Computed values

- c-Si, (Pt_Si + S_Si) complex, charge 0, spin 1, about C3v symmetry, nucleus: Si with 4 Si at 2.36 Å, 7.7 Å from the atom with the most spin, mean of 6 alike: PBEsol on HSE06 geometries (remark: the ground state is unsure; a mean over unlike nuclei or directions; not a gapped ground state in this method; sensitive to the k-mesh; rough, as it's sensitive to the k-mesh; the isotropic part lacks core polarization) isotropic ²⁹Si hyperfine coupling a -1.28 MHz, axial ²⁹Si hyperfine coupling b (A∥ = a + 2b) -0.57 MHz
- 4H-CSi, (B_Si + Cl_C) complex, 4H polytype, charge +1, spin 1/2, on the hexagonal site of C and the quasi-cubic site of Si, about C1 symmetry, nucleus: Si with 4 C at 1.87 to 1.90 Å, 3.14 Å from the atom with the most spin: HSE (remark: rough, as it's sensitive to the k-mesh; the isotropic part lacks core polarization) isotropic ²⁹Si hyperfine coupling a -23.6 MHz, axial ²⁹Si hyperfine coupling b (A∥ = a + 2b) -1.20 MHz
- zincblende Si0.5Ge0.5, (P_Ge + O_i) complex, an ordered alloy, charge 0, spin 1/2, about Cs symmetry, nucleus: Si with 1 P at 2.31 Å and 3 Ge at 2.39 to 2.41 Å, 2.31 Å from the atom with the most spin: HSE (remark: this charge is never the stable one; probably depends on the cell's size; sensitive to the k-mesh; the isotropic part lacks core polarization) isotropic ²⁹Si hyperfine coupling a -30.7 MHz, axial ²⁹Si hyperfine coupling b (A∥ = a + 2b) -3.42 MHz
- alpha-quartz O2Si [P3_221], (Mg_Si + Sn_Si) complex, charge -1, spin 1/2, about C1 symmetry, nucleus: Si with 4 O at 1.60 to 1.62 Å, 4.62 Å from the atom with the most spin: DD-PBE0 on HSE06 geometries (remark: HSE06, which gave the structure, may spread the hole too far; the isotropic part lacks core polarization) isotropic ²⁹Si hyperfine coupling a 1.01 MHz, axial ²⁹Si hyperfine coupling b (A∥ = a + 2b) -0.08 MHz
- β-N4Si3 [P6_3/m], Os_Si, charge +1, spin 1/2, about Cs symmetry, nucleus: Si with 4 N at 1.71 to 1.73 Å, 3.02 Å from the atom with the most spin, mean of 2 alike: PBEsol on HSE06 geometries (remark: the isotropic part lacks core polarization) isotropic ²⁹Si hyperfine coupling a 2.67 MHz, axial ²⁹Si hyperfine coupling b (A∥ = a + 2b) -0.75 MHz